4H-SiC, complex of a substitutional magnesium impurity at the silicon site and a vacancy on the silicon sublattice (Mg_{Si}–V_{Si}), 4H polytype, charge +1, spin 3/2, on the quasi-cubic site of Si and the quasi-cubic site of Si, about C1 symmetry, nucleus: Si with 4 C at 1.86 to 1.88 Å, 1.86 Å from the atom with the most spin / r2SCAN on HSE06 geometries (remark: a state with opposed spins is lower; the ground state is unsure) / net spin within the atom's Voronoi cell 0.010 electrons
diamond cubic Si (Fd3̄m), arsenic–vacancy pair (E center) (As_{Si}–V_{Si}), charge 0, spin 1/2, about Cs symmetry, nucleus: Si with 4 Si at 2.34 to 2.38 Å, 5.91 Å from the atom with the most spin, mean of 2 alike / HSE06 / net spin within the atom's Voronoi cell 0.023 electrons / PAW-sphere s spin population of the atom 0.002 electrons / local p-channel spin population (PAW-sphere projection) 0.010 electrons
baddeleyite-type HfO₂, substitutional iron impurity at the hafnium site (Fe_{Hf}), charge -1, spin 5/2, about C1 symmetry, nucleus: Hf with 7 O at 2.02 to 2.26 Å, 3.81 Å from the atom with the most spin / DD-PBE0 on HSE06 geometries / net spin within the atom's Voronoi cell 0.009 electrons